First-principles data

Calculations on Ir₃InAl₂ (#123) (cell parameters taken from Ni₃InAl₂) with optB88-vdW yield a DOS within ~0.2 eV of EF of 0.249 states/eV per atom.